Task: estimate the HISS result for vacant O site in amorphous In–Ga–Zn oxide (In:Ga:Zn = 3:2:1) (174-atom sample no. 3, Fermi level at the conduction band minimum, against ½O2) (remark: a learned potential made the glass; not checked against measurements).
Answer: formation energy of the energetically most favourable site, charge +2 3.05 eV and formation energy of the energetically most favourable site, charge 0 2.96 eV

Task: estimate the hybrid DFT (HSE06) result for the H_i–F_i complex in m-HfO2 (charge +1, spin 1/2, about C1 symmetry, nucleus: O with 3 Hf at 2.07 to 2.16 Å and 1 O at 2.23 Å, 2.23 Å from the atom with the most spin).
Answer: integrated p spin density inside the atomic PAW sphere 0.179 electrons

Q: What does DFT (r2SCAN) give for the migration of a lattice Hf atom into a neighboring V_Hf site in HfAl intermetallic (No. 63) (4.27 Å jump with fractional vector 0, 0, 1) (remark: not checked against measurements; another atom leaves its site on the way)?
A: The energy barrier E_b is 4.96 eV.

Task: estimate the rev-vdW-DF2 result for F–H bond cleavage in adsorbed HF, leaving F* and H*, on NiSi2(111) with Si termination.
Answer: r(F···H) of the scissile bond in the transition structure 1.17 Å, ν‡ (magnitude of the imaginary frequency, fixed slab) 856 cm^-1, transition-state net Bader charge of the adsorbate -0.36 e and E_ZPE(TS) − E_ZPE(IS) -0.13 eV

Task: estimate the RPBE//rev-vdW-DF2 result for the reaction Ru(Me-amd)(CO)2* → Ru(CO)2* + Me-amd* on Ru(10-11) (Me-amd: N,N'-dimethylacetamidinate).
Answer: forward activation barrier from the adsorbed reactant 0.58 eV

Q: What does r²SCAN on HSE06 geometries give for the Mg_Si–B_Si complex in alpha-quartz SiO2 (No. 154) (charge -2, spin 1/2, about C1 symmetry, nucleus: O with 1 B at 1.45 Å and 1 Si at 1.59 Å, 2.3 Å from the atom with the most spin)?
A: The ¹⁷O NQCC is -5.40 MHz and the Voronoi spin population of the atom is 0.069 electrons.

Task: estimate the r²SCAN+rVV10 result for silver cluster (n = 4) on a bare MgO(100) substrate (lowest heaped or upright form).
Answer: shortest intracluster Ag–Ag distance 2.60 Å, d_min(O_surf) 2.21 Å, total Bader charge of the cluster -0.25 e, sum of the Hirshfeld spin moments of the cluster atoms 0.0 Bohr magnetons and metal–support adhesion energy of the whole cluster, with the free cluster held in its adsorbed shape (positive if bound) 1.85 eV

Task: estimate the rev-vdW-DF2 result for CH3N(CH2)CH2CHN(C)CH3 adsorbed on the Al/Co-terminated CoAl(110) surface.
Answer: q_Bader(ads) -1.26 e, change in work function due to adsorption of one adsorbate per 0.91 nm² -1.59 eV and largest harmonic frequency of the adsorbed species 3027 cm^-1

Q: What does DFT (r2SCAN) give for an O atom (bonded to 2 In and 2 Zn; to 3 In and 2 Zn without the defect; 3.80 Å from the defect) at interstitial H (charge -1; as a hydroxyl; nearest metals Zn at 2.2 Å, Zn at 2.4 Å, Zn at 2.4 Å, In at 2.6 Å and Zn at 2.7 Å) in amorphous In-Zn-O with In:Zn = 1:3 (remark: such values missed their lab check; a learned potential made the glass; it may ionize in a larger cell; metals trap two of the electrons, and in HSE06 such forms are almost never as stable as charge +1; includes a lasting rearrangement of the glass)?
A: The NQCC C_Q for ¹⁷O is -1.69 MHz and the η (EFG) is 0.79.

Q: What does ωB97M-V//ωB97X-D3(BJ) give for the gas-phase conversion of SiHCl3 to SiCl3N(CH3)2 via protonolysis by HN(CH3)2 with release of H2?
A: The reaction enthalpy ΔH_r (298 K) is -68.0 kJ mol⁻¹, the molar Gibbs energy change on reaction at 100 °C and a pressure of 1 bar is -52.5 kJ mol⁻¹, the molar Gibbs energy change on reaction at 200 °C and a pressure of 1 bar is -48.2 kJ mol⁻¹, the molar Gibbs energy change on reaction at 300 °C and a pressure of 1 bar is -44.3 kJ mol⁻¹ and the molar Gibbs energy change on reaction at 400 °C and a pressure of 1 bar is -40.7 kJ mol⁻¹.

Q: What does ωB97M-V//r²SCAN+rVV10 give for the reaction C2H5O* + H2O → EtOH + OH* at a full inhibitor layer of ethanol (bound by EtOH + OH* → C2H5O* + H2O; 4.1 per nm²) on amorphous TiO2 with 4.1 OH per 100 Å² of surface (1.46 nm² cell) (remark: r2SCAN+rVV10 missed its lab check on layers' densities and losses; one patch of a glass that a learned potential made)?
A: The surface reaction barrier starting from the adsorbed state is 0.88 eV, the apparent activation energy relative to the separated reactants is 0.05 eV, the final-state energy with products adsorbed, relative to reactants at infinite separation is -0.41 eV, the overall reaction energy, separated reactants to separated products is 0.36 eV and the desorption energy of the gaseous by-product is 0.77 eV.

Q: What does DFT (r2SCAN) give for an O atom (bonded to 3 In; 2.49 Å from the defect) at interstitial H (charge +1; as a hydroxyl; nearest metals Zn at 2.5 Å, Zn at 2.5 Å, In at 2.8 Å, In at 2.9 Å and In at 3.1 Å) in amorphous In-Zn-O with In:Zn = 1:1 (remark: not checked against measurements; a learned potential made the glass; without the cell's charged background, about 0.2 eV higher per unit of positive charge; with the core hole its sign may differ)?
A: The initial-state O 1s core-level binding energy shift relative to the O average in the defect-free film is 0.06 eV and the initial-state O 1s core-level binding energy shift relative to the same atom in the defect-free structure is -0.17 eV.